First-principles data

Calculations on LiCu(SO4)(OH) in P21/m with r2SCAN+U yield a H–O nearest-neighbor distance of 0.97 angstrom, a S–O nearest-neighbor distance of 1.45 angstrom, a Li–O nearest-neighbor distance of 1.87 angstrom and a Cu–O nearest-neighbor distance of 1.91 angstrom.

Calculations on YAg2CuF8 in P-1 with DFT-r2SCAN yield a C45 of -12.2 GPa, a C46 of -1.4 GPa and a C56 of -3.4 GPa.

With r2SCAN+rVV10, we obtain for praseodymium monobismuthide in P4/mmm an absorption cross section per unit volume of a small sphere in water from 400 to 700 nm of 11 μm²/μm³ and an absorption cross section per unit volume of a small sphere in water from 700 to 1350 nm of 3.8 μm²/μm³.

With r2SCAN+rVV10, we obtain for CdPuCl6 in C2/m an effective mass of holes within the layers of 2.0 m0, a hole DOS mass m_dh of 4.1 m0, a 300 K effective density of valence-band states N_V of 2e+20 cm⁻³, a separation of the two highest valence bands in the VBM spin channel of 0.16 eV and an E_VBM − E_VBM(opposite spin) of 0.47 eV.